At the mTASK level, V3Se4Te2 in P-6m2 shows a calculated VBM–CBM gap of 0.00 eV.